GaAl3P4 (P-43m), interstitial Na, an ordered alloy / DD-RSH-CAM (remark: a lower state may be missing; this method missed its lab check) / highest stable charge state 1 e / lower end of the stable charge-state range 0.00 e
tetragonal perovskite barium titanium oxide, substitutional Ru impurity at the Ba site (RuBa) / HSE (remark: the perfect host is probably unstable at 0 K; a further charge may be stable) / highest stable charge state 4 e / lower end of the stable charge-state range -1 e
InAlP2 (P-4m2), Ag on Al's site / DD-RSH-CAM (remark: a charge may not be stable; a further charge may be stable) / highest stable charge state 2 e
YAl3N4 (Cm, No. 8), substitutional Ba impurity at the Y site (BaY), ordered alloy / r²SCAN with HSE06 band edges (remark: this method missed its lab check) / highest stable charge state 1 e / lower end of the stable charge-state range -1 e